First-principles data

We ran GFN1-xTB (tight binding) on Ge5Si3 (R3m) (+2.4% uniaxial strain along [11-20]) and found that its E_strain is 4.050 meV atom⁻¹ and its longitudinal stress in uniaxial tension (+) or compression (−) is 2.256 GPa.
We ran PBEsol on AlAs (P42/mnm) (-3.6% uniaxial strain along [110]) and found that its E_strain is 6.421 meV atom⁻¹ and its longitudinal stress in uniaxial tension (+) or compression (−) is -2.292 GPa.
We ran r²SCAN+SOC on double perovskite NaLa₂TaO₆ ([010], [100] shear strain component = +2.25%) and found that its E_strain is 1.234 meV atom⁻¹ and its shear stress σs is 1.265 GPa.
When Li7TaO6 (R3) (+1.2% biaxial strain in the (0001) plane) is calculated with PET-OMat-S+D3(BJ) (machine-learned potential), the E_strain is 1.478 meV atom⁻¹ and the mean in-plane stress σ∥ (positive = tensile) is 2.152 GPa.
We ran PET-MAD-S 1.6 (machine-learned potential) on ordered Sr₀.₂₅Ca₀.₇₅Te₀.₅S₀.₅ (Cmmm) (ε_biax = -0.75% in the (001) plane) and found that its E_strain is 0.906 meV atom⁻¹ and its mean in-plane stress σ∥ (positive = tensile) is -0.698 GPa.
We ran r2SCAN on RuNi3Si8 (Pm-3m) (+0.8% biaxial strain in the (001) plane) (remark: doubtful) and found that its E_strain is 0.655 meV atom⁻¹.
We ran non-SCC DFTB (tight binding) on w-BN (P6₃mc) (ε_biax = -0.5% in the (112̄0) plane) and found that its E_strain is 0.732 meV atom⁻¹ and its mean in-plane stress σ∥ (positive = tensile) is -3.733 GPa.
We ran Stillinger-Weber (force field) on ordered Hg₀.₂Zn₀.₈Se₀.₄Te₀.₆ (R3m) (under uniaxial strain of -1.2% in the [112̄0] direction) and found that its E_strain is 0.846 meV atom⁻¹ and its longitudinal stress in uniaxial tension (+) or compression (−) is -0.858 GPa.
We ran GFN1-xTB (tight binding) on CoNi₃Si₈ (Pm3̄m) (under uniaxial strain of -1.5% in the [110] direction) and found that its E_strain is 0.644 meV atom⁻¹ and its longitudinal stress in uniaxial tension (+) or compression (−) is -0.985 GPa.
When rhombohedral LaAlO₃ (ε_biax = +1.6% in the (101̄0) plane) is calculated with r2SCAN, the E_strain is 5.638 meV atom⁻¹ and the mean in-plane stress σ∥ (positive = tensile) is 5.931 GPa.
We ran SevenNet-0+D3(BJ) (machine-learned potential) on BeCd₂Te₃ (P3m1) (ε_biax = +1.2% in the (0001) plane) and found that its E_strain is 1.844 meV atom⁻¹ and its mean in-plane stress σ∥ (positive = tensile) is 0.820 GPa.
When hafnon (HfSiO₄) (ε_biax = -1.5% in the (001) plane) is calculated with PET-OMat-S+D3(BJ) (machine-learned potential), the E_strain is 6.472 meV atom⁻¹ and the mean in-plane stress σ∥ (positive = tensile) is -6.576 GPa.